When ZnWO4 [P2/c, no. 13] (external pressure of 5 GPa) is calculated with DFT (r2SCAN), the calculated lowest direct bandgap is 3.265 eV.
When MgAlInHfO6 [R3] is calculated with BLYP, the calculated lowest direct bandgap is 3.761 eV.